Task: estimate the HSE06 on r²SCAN geometries result for a Ga atom (bonded to 4 O; 3.73 Å from the defect) at interstitial H (charge -1; as a hydroxyl; nearest metals Ga at 2.4 Å, Ga at 2.5 Å, Zn at 2.5 Å, Zn at 3.2 Å and In at 3.4 Å) in amorphous InGaZnO4 of low density (4.75 g/cm³) (remark: such values missed their lab check; a learned potential made the glass; metals trap two of the electrons, and in HSE06 such forms are almost never as stable as charge +1; includes a lasting rearrangement of the glass).
Answer: ⁷¹Ga NMR quadrupolar coupling parameter C_Q 18.6 MHz

Q: What does LAK on r²SCAN geometries give for a Ga atom (bonded to 4 O; 3.43 Å from the defect) (the higher in coupling of 2 such) at an O vacancy holding one H (charge -1; as H on metal; the missing O was bonded to 4 Ga; nearest metals Ga at 1.2 Å, Ga at 1.5 Å, Ga at 3.2 Å, Ga at 3.4 Å and Ga at 3.4 Å) in amorphous Ga2O3 (remark: such values missed their lab check; a learned potential made the glass; metals trap two of the electrons, and in HSE06 such forms are almost never as stable as charge +1)?
A: The ⁷¹Ga NMR quadrupolar coupling parameter C_Q is 9.7 MHz.